Simulation summary

NaNCO [R3m], +1.5% biaxial strain in the (0001) plane; HSE06@PBE; calculated direct gap E_g,dir 6.104 eV
LaGe2 [P6/mmm]; DFT (PBEsol); density 6.776 g/cm³; average nearest-neighbor distance 2.786 angstrom; cell parameter a 4.395 angstrom; lattice constant c 4.162 angstrom; average of the 3 shortest interatomic distances from the Ge site 2.538 angstrom; vs experimental value: LaGe2 (α-ThSi2 type, I41/amd): density = 7.059 g/cm³ (pycnometric)
elpasolite Cs2NaYCl6; TASK; electron effective mass 1.92 mₑ
wurtzite ZnO [P63mc], (0001) in-plane biaxial strain of -1.5%; DFT (PBEsol); cell parameter a 3.183 angstrom; lattice constant c 5.294 angstrom; density 5.818 g/cm³; average nearest-neighbor distance 1.960 angstrom; distance from oxygen to the closest atom in its first coordination shell 1.960 angstrom; longest O bond length in the first coordination shell 1.964 angstrom; vs experimental value: unstrained ZnO (P63mc): a = 3.25, c = 5.204 Å (bulk), density = 5.66 g/cm³ (300 K)